Computed values

compound; space group; case; method; remark; result
β-Ga2O3; C2/m; vacancy of Ga, on the Ga site with 4 O neighbours at a mean 1.84 Å, net spin 2 μB at charge -1 and 1 μB at charge -2, in a metastable form at charge -2; HISS; "one charge is never the lowest (negative U); the host also self-traps holes; such barriers missed their lab check, and real ones can be far lower"; nonradiative hole capture barrier in the Marcus approximation, charge state -2 before capture 0.38 eV
one Ca atom on free-standing pristine monolayer InSe; -; at its deepest site; r²SCAN+rVV10; -; "atom-to-midplane distance of the sheet 1.57 Å; Bader charge of Ca 1.43 e; Hirshfeld spin moment of Ca 0.00 Bohr magnetons; M_tot 0 Bohr magnetons; shortest Ca–Se interatomic distance 2.81 Å; shortest Ca–In interatomic distance 3.02 Å"